First-principles data

| crystal | space group | case | theory | remark | result |
|---|---|---|---|---|---|
| Mg5ZnTeS2Se3 | P1, triclinic | - | HSE06 hybrid DFT | doubtful: it includes the strain energy of another functional's geometry | mixing enthalpy with respect to R3 Mg5ZnS3Se3 and R3 Mg5ZnTe3Se3 2.230 meV atom⁻¹ |
| L12 TiPt3 | - | at 12 GPa | HISS+SOC | - | frequency of the lowest Γ-point optical mode (negative values denote imaginary frequencies) 120.5 cm^-1 |
| Na2InPS4 | I-42m | - | SG4 | - | E_form -0.61 eV atom⁻¹ |
| Ti4NbCo | P4/mmm | +4.5% shear strain between [001] and [100] | DFT (PBEsol) | without LO-TO splitting | highest-frequency Γ mode without LO–TO splitting 302 cm^-1 |
| MgVCl6 | R-3 | - | MACE-MPA-0 (machine-learned potential) | - | B0 16 GPa |
| CsK3Cl4 | Cmmm, orthorhombic | - | r2SCAN+D4 | - | mean atomic volume 33.8 Å³/atom |
| BeHg3S2Se2 | Fmm2 | - | r2SCAN+D3(BJ) | - | mean atomic volume 23.8 Å³/atom |
| ReNi8 | I4/mmm | - | DFT (PBEsol) | - | frequency of the lowest Γ-point optical mode (negative values denote imaginary frequencies) 155.3 cm^-1 |